Formula; Space group; System; Method; Remark; Result
2H-MoTe₂:Nb (P63/mmc, 12.5% Mo-site substitution, [Nb] = 1.6×10²¹ cm⁻³); -; non-SOC calculation, bulk layered phase, ordered array of charge-neutral dopants, undoped lattice constants from r2SCAN+rVV10; HSE06 on r²SCAN+rVV10 geometries; "this method missed its lab check; the sampled k-points may miss some valleys"; "optical effective mass (undoped host with as many holes in jellium) 1.23 m_e; unscreened plasma energy (undoped host with as many holes in jellium) 1.35 eV"
hcp Ru; P63/mmc; Co migration by the vacancy mechanism, path: the lowest for long-range travel, on Ru's site, paired with a vacancy of Ru; DFT-PBEsol; "a rival form or path lies close; this method missed its lab check"; "migration barrier at a hydrostatic volume change of -1.5% 2.143 eV; migration barrier at a hydrostatic volume change of +1.5% 2.026 eV; migration barrier at -2% biaxial strain in the (001) plane 2.199 eV; migration barrier at +2% biaxial strain in the (001) plane 1.910 eV; migration barrier at -1% strain under uniaxial stress along [100] in the most favourable orientation 2.066 eV; migration barrier at +1% strain under uniaxial stress along [100] in the most favourable orientation 2.030 eV"
L10 MgIn; -; cell and coordinates from the r²SCAN meta-GGA; r²SCAN + spin-orbit coupling; -; mean Fermi velocity 15.0 ×10⁵ m/s
BCl₃ on the aminated (001) surface of monoclinic HfO₂, carrying 3.8 bridging NH₂ and 3.8 bridging OH groups per nm²; -; molecular adsorbate, areal density 0.95 nm⁻²; r²SCAN+rVV10; the surface is metastable, as it has a lower form; "shortest bond from adsorbate Cl to surface Hf 2.92 Å; shortest bond from adsorbate B to surface O 1.42 Å; shortest hydrogen bond (O-H···Cl, from the surface's H to the acceptor) 2.09 Å; largest change in B-Cl bond length on adsorption 0.211 Å"
one added water molecule (whole or as two hydroxyls) in amorphous In-Ga oxide (In:Ga = 1:1); -; at a site beside a void where it rests at charge 0 as two hydroxyls, with O bonded to In at 2.16 Å, In at 2.16 Å, Ga at 2.17 Å, and O bonded to Ga at 2.09 Å, In at 2.18 Å; HISS; "a learned potential made the glass; not checked against measurements, and a related check on crystals missed; one site in one model"; energy as two hydroxyls less that as the whole molecule -0.05 eV
Mo(110) with one threefold-site O atom per two top-layer Mo atoms (2×1 periodicity); -; "F atom (bonded to H, and to Mo of the surface; donating an H bond to O) of intact adsorbed HF, areal coverage of 0.89 per square nanometer"; PBEsol ΔSCF on r²SCAN+rVV10 geometries; "its lab check passed, but had no case like this; at best metastable, as a reacted form is lower"; core-level F 1s binding energy (from the Fermi level, calibrated to one measured line) 685.97 eV
low-cristobalite SiO₂(101) carrying 4.9 surface-bound NH₂ species per nm²; -; aniline adsorbed, supercell area of 1.63 nm²; rev-vdW-DF2//r²SCAN+rVV10; "not checked against measurements; the slab has a lower form; the surface is metastable, as it has a lower form"; molecular adsorption energy (negative if bound) -0.65 eV
N on O's site in amorphous Ga-Zn oxide (Ga:Zn = 1:5); -; at an O site originally bonded to Ga at 1.82 Å, Zn at 1.94 Å, Zn at 2.07 Å, Zn at 2.11 Å, Fermi level at the conduction band minimum, against ½N2 and ½O2; HISS; "a learned potential made the glass; not checked against measurements, and a related check on crystals missed; a single hole may be bound too weakly; one site in one model"; formation energy (charge 0) 5.02 eV
single C-for-Ta substitution 4.2 Å under the terminating Si plane of TaSi₂(10-12); -; C moves off-site on relaxation; rev-vdW-DF2; "this method missed its lab check on pure metals; a host atom moved far off its site; metastable, as the impurity lies lower away from the site"; substitution energy (C taken from gaseous CH4 minus 2 H2, Ta returned to solid Ta) 6.36 eV
wurtzite GaN with Si on 12.5% of the cation sites and compensating vacancies on 4.17% of the cation sites; -; stress-free, one quasi-random Ga40Si6N48 cell; r²SCAN+rVV10; -; "mean Bader charge of Ga 1.68 e; mean Bader charge of Si 3.14 e; mean Bader charge of N -1.79 e"
a-In–Ga–Zn–O with cation ratio In:Ga:Zn = 1:3:6; -; "O atom (bonded to 1 In and 3 Zn; 3.22 Å from the defect) at an O vacancy holding one H (charge -1; as H on metal; the missing O was bonded to 1 In, 1 Ga and 1 Zn; nearest metals Ga at 2.1 Å, Zn at 2.3 Å, Zn at 3.1 Å, In at 3.4 Å and Zn at 3.5 Å)"; DFT-r2SCAN; "not checked against measurements; a learned potential made the glass; it may ionize in a larger cell; metals trap two of the electrons, and in HSE06 such forms are almost never as stable as charge +1; without the cell's charged background, about 0.2 eV higher per unit of positive charge; with the core hole its sign may differ"; "initial-state O 1s binding-energy shift (relative to its element's mean in the defect-free film) -0.28 eV; initial-state O 1s binding-energy shift (relative to the same atom without the defect) -0.23 eV"
Ti(HF)(NH)* formation from Ti(NH₂)F* on N/Ti-terminated TiN(100); -; -; optB88-vdW//rev-vdW-DF2; "the same calculation in rev-vdW-DF2 missed its lab check; probably too high; only an estimate, as no saddle converged; a reactant or product has no intact minimum"; activation barrier from the adsorbed reactant 3.02 eV
gas-phase dissociation InMe2Ph⁻ → InMe2⁻ + Ph; -; -; ωB97M-V//ωB97X-D3(BJ); not checked against measurements; dissociation energy at 0 K 2.44 eV
reaction Si(SiH₃)₂F-SiH₃ + F⁻ (Si-Si cleavage, aqueous, Si cluster model); -; extra explicit waters: 3, etchant: 1 M, mechanism: associative; r²SCAN-D4/SMD//B3LYP-D4; this method missed its lab check; "Gibbs energy barrier at 25 °C (largest rise from the reactants or any minimum reached first) 71.7 kJ/mol; log10 of the Eyring rate per bond in s⁻¹ (25 °C, 1 mol/L of etchant) 0.2"
wolfram (W); No. 229; freestanding 1.79 nm thick membrane with (110) surface orientation, made, 8 monolayers, 300 K, transport along [1-1-1]; PBEsol + non-self-consistent spin-orbit coupling on rescaled r²SCAN geometries; not checked against measurements; "ballistic conductance per width (Fermi level shifted by -0.2 eV) 22.0 G₀/nm; ballistic conductance per width (Fermi level shifted by -0.1 eV) 22.4 G₀/nm; ballistic conductance per width (Fermi level shifted by +0.1 eV) 24.4 G₀/nm; ballistic conductance per width (Fermi level shifted by +0.2 eV) 25.6 G₀/nm"
iridium (Ir); No. 225; close-packed step with a triangular microfacet (type B) between (111) terraces, vicinal (553), 10.2 Å terraces, step height 1 ML, no reconstruction, avg. over Ir sites with CN = 9 for r_cut = 3.25 Å; DFT-PBEsol; -; "outward displacement from the bulk site (normal to the vicinal surface) -0.07 Å; mean change in its bond lengths from the bulk -1.1 %; centre of its occupied d states (relative to the Fermi level) -3.24 eV"
cubic diindium trioxide; -; Co(In) center, In(S₆) site, charge q = 0, n_def = 1e20 cm⁻³; r²SCAN + T-matrix and Boltzmann transport; this method missed its lab check; "lattice thermal conductivity at 300 K (with only the defect's mass change) 13.1 W/(m K); lattice thermal conductivity at 300 K (with only the defect's force-constant change) 12.9 W/(m K)"
elementary step cyclo[C(CCO)CCHCHCH]* → cyclo[C(C)CCHCHCH]* + CO* over Rh(211); -; -; RPBE//rev-vdW-DF2; not checked against measurements; reaction energy (each species adsorbed separately) -0.91 eV
the gas-phase ion-pair formation e⁻ + HfF(NMe2)3 → Hf(NMe2)3⁺ + F⁻ + e⁻; -; -; ωB97M-V//ωB97X-D3(BJ); not checked against measurements; thermochemical threshold energy at 0 K 9.04 eV
CpH adsorbed on Si-terminated NbSi2(10-12); -; -; optB88-vdW//rev-vdW-DF2; the same calculation in rev-vdW-DF2 missed its lab check on binding energies; "harmonic free energy of adsorption at 10 Pa (200 °C) 0.07 eV; harmonic free energy of adsorption at 10 Pa (300 °C) 0.35 eV; harmonic free energy of adsorption at 10 Pa (400 °C) 0.64 eV"
gaseous Cu(O2CH)⁺; -; doublet, cation of: (formato)copper; ωB97X-D3(BJ); -; "zero-point energy 0.636 eV; lowest harmonic wavenumber 342 cm-1; highest harmonic wavenumber 3183 cm-1"
gaseous NbF2⁻; -; anion of: niobium difluoride; ωB97M-V//ωB97X-D3(BJ); -; ground-state spin multiplicity 3
As dangling bond with one As, one Ga and one In back-bond near the Al₂O₃/As-terminated In₀.₅Ga₀.₅As(001) interface; -; 1.4 Å into the In0.5Ga0.5As from interface 2, the lower As-terminated (001) face of In0.5Ga0.5As against Al2O3, total charge 0, reaction: As-H → bare As + H in a nearby bond; RPBE + transition-state theory with a kT/h prefactor; "one path at one site in one model; the bonds that change differ from those named; not checked against measurements"; "log10 of the zero-point-corrected reverse rate per second (at 125 °C) -1.7; log10 of the zero-point-corrected reverse rate per second (at 400 °C) 4.5"
a-Al₂O₃ (F coverage: 7.2 nm⁻²); -; reaction MoF6 → MoF5* + F*, supercell area of 1.11 nm²; ωB97M-V//r²SCAN+rVV10; "r2SCAN+rVV10 missed its lab check on barriers; a lower, reacted state exists; includes a rearrangement of the surface; one patch of a glass that a learned potential made; the slab has a lower form"; activation barrier (from the adsorbed state) 0.09 eV